First-principles data

Formula	Functional	Remark	ΔE‡_fwd relative to the local minimum adjoining the TS on the reactant side [eV]	Reverse activation barrier from the local minimum immediately after the transition state [eV]
reaction Si3H8* + Br* → SiH3SiH2SiH2* + HBr* on hexagonal MoSi2(10-11)	non-spin-polarized r2SCAN+rVV10//rev-vdW-DF2	the same calculation in rev-vdW-DF2 missed its lab check; these minima needn't be the lowest	1.666	0.968
the reaction AlCl* + H* → Al* + HCl* on θ-CuAl2(101)	non-spin-polarized r2SCAN+rVV10//rev-vdW-DF2	the same calculation in rev-vdW-DF2 missed its lab check; these minima needn't be the lowest	1.463	0.241
the reaction CH3NHCH2CH2N(CH3)CH3* → CH3N(CH3)CH2CH2NCH3* + H* on NiAl(100)	non-spin-polarized r2SCAN+rVV10//rev-vdW-DF2	the same calculation in rev-vdW-DF2 missed its lab check; these minima needn't be the lowest	0.796	1.157